Compound	Symmetry	Case	Method	Remark	Result
rhombohedral Ge2AlTaO6	R3	atomically thin sheet, 2 ML	r²SCAN+rVV10	-	cleavage energy 0.3 J/m2
orthorhombic MgY2	Cmcm	(001) surface plane, thickness t = 13.5 Å	HSE06	doubtful: it includes the strain energy of another functional's geometry	surface formation energy 1.0 J/m2
Sn8Ge7Si	P1	-	HSE06	-	DOS within ~0.4 eV of EF 0.056 states/eV per atom
MoBr4	C2/m	Se substituting for Br (site 1 of 3), 1 in 24	HSE06	-	computed largest spacing between adjacent energy levels near the Fermi level 0.605 eV; computed energy gap between occupied and unoccupied states 0.605 eV; total magnetization of the cell 5 Bohr magnetons; maximum local spin moment 1.102 Bohr magnetons
cubic PtSi2	Fm-3m	Zn substituting for Pt (ZnPt), on 1 of 16 sublattice sites	HSEsol	-	DOS within ~0.4 eV of EF 0.282 states/eV per atom
K5H4F	Immm	-	PET-MAD-S 1.6 (machine-learned potential)	-	E_form -0.8 eV per atom
rhombohedral CsNiF3	R3m	Mn substituting for Ni (MnNi) (site 1 of 2), on 1 of 6 sublattice sites	r²SCAN	-	computed largest spacing between adjacent energy levels near the Fermi level 2.043 eV; computed energy gap between occupied and unoccupied states 2.043 eV
monoclinic Zr6NiSi5	C2/m	closely spaced impurity pair	HISS	doubtful: it includes the strain energy of another functional's geometry	energy of the pair relative to the two isolated defects 1.506 eV